crystal	symmetry	case	method	remark	result
Th3Si	Pm-3m	-	DFT (PBE)	-	E_form -0.2 eV/atom
samarium cobalt silicide (SmCoSi2)	Cmcm, No. 63	-	DFT (r2SCAN)	-	mean atomic volume 17 A^3/atom
germanium in silicon (001) strained by +1.5% and exposed to antimony at Δμ = −0.48 eV	-	-	our DFT code (LDA)	-	E_surf 0.930 J/m^2; threshold chemical potential for clearing -0.933 eV; average surface stress 0.198 N/m; distance to the nearest phase boundary 0.45 eV
cesium europium bromide (Cs2EuBr4)	I4/mmm, No. 139	-	the free ion's multiplets	-	effective magnetic moment of the free f ion at 300 K 7.9 Bohr magnetons
Ru2GaGe	P4/mmm	-	DFT (r2SCAN)	-	ρ 10.59 g/cm^3; formation energy with respect to competing phases 8 meV/atom; atomization energy per atom 5.11 eV/atom; density of states at the Fermi energy 0.46 per eV per atom
GaSb doped to 10^16.1 cm⁻³ with zinc, grown at 700 °C in 10^−1 bar of hydrogen with the anion chemical potential a fraction 0.75 of the way from the anion-poor to the anion-rich limit, and subsequently annealed at 400 °C	-	-	VASP (PBEsol)	in holes, at the solubility limit	log10 of the doping limit in cm⁻³ 20.75
lanthanum zinc oxide (La2ZnO4)	Cmce, No. 64	-	DFT (r2SCAN)	-	net magnetic moment μ 0.0 μB/atom
potassium calcium fluoride (K2CaF4)	Pbam, No. 55	-	r²SCAN+rVV10	-	ρ 2.68 g/cm^3; formation energy with respect to competing phases 17 meV/atom; atomization energy per atom 4.60 eV/atom
zirconium copper phosphide (ZrCu2P2)	P-3m1, No. 164	-	DFT (r2SCAN)	-	mean atomic volume 15 A^3/atom
MgMnAu5Zn3 intermetallic	P6_3mc, No. 186	-	DFT (r2SCAN)	-	ρ 12.48 g/cm^3; formation energy with respect to competing phases 10 meV/atom; atomization energy per atom 2.97 eV/atom; density of states at the Fermi energy 0.29 per eV per atom
BaLa2In3 intermetallic	P4/mmm, No. 123	(001) facet, alt. termination	DFT (PBE)	-	surface energy σ 0.7 J/m^2
W Σ3(111) with two B	-	-	our DFT code (PBE)	-	specific grain-boundary energy -0.408 J/m^2; work per unit area to separate the interface into two free surfaces 5.05 J/m^2; embrittlement potency -0.569 eV per solute